Crystal  Symmetry  Case  Functional  Remark  Thermopower at 900 K for a doping level of 1e+18 cm⁻³ [μV K⁻¹]  Thermopower at 900 K for a doping level of 1e+19 cm⁻³ [μV K⁻¹]  Thermopower at 900 K for a doping level of 1e+20 cm⁻³ [μV K⁻¹]  Thermopower at 900 K for a doping level of 1e+21 cm⁻³ [μV K⁻¹]
LaAlO3  I4/mcm  holes  r2SCAN+SOC  -  883  685  487  292
beta-zirconium nitride iodide  -  electrons  r2SCAN+SOC  The undoped crystal's own electrons and holes change the coefficient by 10 μV/K or more up to 10¹⁸ per cm³ at 600 K and up to 10¹⁹ at 900 K, and the second set's often at heavier doping and lower temperature too. Those values hang on the gap, and on giving electrons and holes the same relaxation time. r2SCAN usually makes a gap too narrow. HSE06 gives these bands a gap of 1.07 eV  -53  -367  -278  -88
CaRh2B2  Fddd, No. 70  holes  r2SCAN+SOC  The undoped crystal's own electrons and holes change the coefficient by 10 μV/K or more up to 10²¹ per cm³ at 300 K, up to 10²¹ at 600 K and up to 10²¹ at 900 K, and the second set's often at heavier doping and lower temperature too. Those values hang on the overlap, and on giving electrons and holes the same relaxation time. r2SCAN can close a real gap. HSE06 gives these bands no gap  16  16  18  30
TiNb(PO4)3  R3c  electrons  HSE06+SOC  The electrons are so heavy that they may hop rather than move in bands, which the calculation assumes  -835  -637  -438  -241
Au3NbTe4  P-43m, No. 215  holes  r2SCAN+SOC  The undoped crystal's own electrons and holes change the coefficient by 10 μV/K or more up to 10¹⁸ per cm³ at 900 K, and the second set's often at heavier doping and lower temperature too. Those values hang on the gap, and on giving electrons and holes the same relaxation time. r2SCAN usually makes a gap too narrow. HSE06 gives these bands a gap of 1.46 eV  580  421  244  130
Ba(OH)2·H2O  Pmc2_1, No. 26  holes  HSE06+SOC  -  867  668  470  272
Sr2SnTe3  Immm, No. 71  electrons  HSE06+SOC  -  -618  -420  -227  -58
K3YV2O8  P-3m1, No. 164  holes  HSE06+SOC  -  852  654  455  257
Ti3SnO8  Immm, No. 71  electrons  r2SCAN+SOC  -  -754  -556  -360  -182
BaSn3O4  P-62c, No. 190  electrons  HSE06+SOC  -  -679  -482  -296  -138
CuInZrS3  Cmcm, No. 63  electrons  HSE06+SOC  -  -674  -524  -327  -138
Al8C3N4  R-3m, No. 166  holes  HSE06+SOC  -  -16  -16  -15  -4
barium nitridoborate (Ba3B2N4)  P2_12_12_1, No. 19  electrons  HSE06+SOC  -  -660  -461  -264  -89
pyrite-type zinc disulfide  -  holes  HSE06+SOC  -  689  490  295  120
zirconium(IV) fluoride (ZrF4)  P2_1/c, No. 14  electrons  r2SCAN+SOC  -  -770  -571  -373  -180
Sr2ZnPN  P2_1/m, No. 11  electrons  HSE06+SOC  -  -715  -517  -320  -133
Li2In2SiS6  Cc, No. 9  holes  HSE06+SOC  -  753  555  358  173
CaTe2  I4/mcm, No. 140  electrons  HSE06+SOC  -  -93  -430  -385  -195
Cd2SeS  P3m1, No. 156  holes  r2SCAN+SOC  -  669  477  288  134
BaMg2Sb2  P-3m1, No. 164  holes  r2SCAN+SOC  The undoped crystal's own electrons and holes change the coefficient by 10 μV/K or more up to 10¹⁸ per cm³ at 900 K, and the second set's often at heavier doping and lower temperature too. Those values hang on the gap, and on giving electrons and holes the same relaxation time. r2SCAN usually makes a gap too narrow. HSE06 gives these bands a gap of 1.14 eV  529  405  220  92
HfS2  Fd-3m  electrons  HSE06+SOC  -  -574  -377  -192  -70
Sr2NBr  R-3m  holes  r2SCAN+SOC  The holes are so heavy that they may hop rather than move in bands, which the calculation assumes  956  758  559  360
Sr2Cu2ZrS5  C2/m  electrons  r2SCAN+SOC  The undoped crystal's own electrons and holes change the coefficient by 10 μV/K or more up to 10¹⁹ per cm³ at 600 K and up to 10²⁰ at 900 K, and the second set's often at heavier doping and lower temperature too. Those values hang on the gap, and on giving electrons and holes the same relaxation time. r2SCAN usually makes a gap too narrow. HSE06 gives these bands a gap of 0.91 eV  -65  -109  -216  -80
AgMoO3F  P2_1/m, No. 11  holes  r2SCAN+SOC  -  863  665  466  268